We ran PBE on Ge$_{3}$SiO$_{8}$ in No. 3 (biaxial ε$_{∥}$ = -1%, (001) plane) and found that its electron effective mass is 0.26 m_0. We ran TASK on CaMgAsI in No. 25 and found that its electron effective mass is 0.34 m_0. When Zn$_{2}$SnGeO$_{6}$ in No. 146 is calculated with r2SCAN, the electron effective mass is 0.23 m_0. We ran PBEsol on InSbOF$_{5}$ in No. 12 (under +6.75% shear between [001] and [010]) and found that its electron effective mass is 0.39 m_0. We ran PBE+D3 on Sn$_{3}$SSe$_{5}$ in No. 146 (biaxial ε$_{∥}$ = -0.75%, (0001) plane) and found that its electron effective mass is 0.33 m_0. We ran PBEsol on InGa$_{2}$AlAs$_{4}$ in No. 6 (uniaxially strained by +0.8% along [010]) and found that its electron effective mass is 0.03 m_0. We ran PBE on TiWO$_{5}$ in No. 9 (+2.4% (100) biaxial strain, out-of-plane dimension fixed) (remark: doubtful) and found that its electron effective mass is 1.38 m_0. When Ba$_{2}$ZrTiO$_{6}$ in No. 123 (uniaxially strained by +2% along [001]) is calculated with PBEsol (remark: doubtful), the electron effective mass is 0.67 m_0. We ran revPBE on Al4AsSb3 in I-42m and found that its electron effective mass is 0.19 m_0. When KAg$_{2}$AsO$_{4}$ in No. 121 is calculated with r2SCAN, the electron effective mass is 0.32 m_0. We ran r2SCAN+rVV10 on TiSnS$_{4}$ in No. 164 and found that its electron effective mass is 0.74 m_0. We ran PBEsol on Li$_{4}$ZrTiSi$_{2}$O$_{10}$ in No. 99 (+2.4% (001) biaxial strain, out-of-plane dimension fixed) and found that its electron effective mass is 2.10 m_0. We ran PBE on NaScZr$_{2}$O$_{6}$ in No. 123 (remark: doubtful) and found that its electron effective mass is 0.79 m_0. When LuInGaAlO$_{6}$ in No. 8 (uniaxially strained by +1.2% along [010]) is calculated with PBEsol, the electron effective mass is 0.28 m_0. We ran PBE+D4 on NaLi$_{2}$Bi$_{3}$S$_{6}$ in No. 12 and found that its electron effective mass is 0.26 m_0. We ran PBE on ZrGe3O8 in C222 (-3% biaxial strain in the (100) plane) and found that its electron effective mass is 0.37 m_0.